First-principles data

Formula; System; Theory; Remark; Result
O vacancy filled by one H in amorphous In-Ga-Zn oxide, In:Ga:Zn atomic ratio 3:2:1; mean over 4 sites with 2 In + 1 Ga + 1 Zn around the site, Fermi level at the conduction band minimum, against ½O2 and ½H2; HSE06; "a learned potential made the glass; not checked against measurements; some of its traps are shallow in r2SCAN, and may ionise in a larger cell"; energy required to form the defect in charge state -1 4.74 eV
the reaction Ni(tmeda)Cl2* → Ni(CH3N(CH2)CH2CH2N(CH3)CH3)Cl2* + H* on Al/Ni-terminated NiAl(110) precovered with 6.1 Cl per nm²; 1.64 nm² cell, tmeda: tetramethylethylenediamine; harmonic transition-state theory on rev-vdW-DF2; "this method missed its lab check on clean surfaces' barriers; the search may have missed a lower arrangement of the layer; the barrier may be too low, as DFT didn't follow the whole path; any barrier to entering the layer is left out; may be too fast, as any rise to the separated fragments isn't counted"; log10 of the probability of reaction per impinging gas molecule at 300 °C, provided the layer does not block it 0.0